Simulation summary

HSE06 hybrid DFT predicts that H in an interstitial position (H(i)) in rutile titanium(IV) oxide [P4_2/mnm, #136] (charge 0, spin 1/2, about C1 symmetry, nucleus: Ti with 6 O at 1.97 to 2.12 Å, with the most spin) (remark: hardly checked against measurements for such a metal; much of the isotropic part may be the PAW potential's error; the orbital term is left out, and may be large) has a smallest-magnitude principal value of the ⁴⁷Ti hyperfine tensor of 14.1 MHz, a principal value of A(⁴⁷Ti) with the second-largest magnitude of 23.5 MHz, a largest-magnitude principal value of the ⁴⁷Ti hyperfine tensor of 60.9 MHz and a core spin-polarisation contribution to the ⁴⁷Ti Fermi contact term of 49.8 MHz.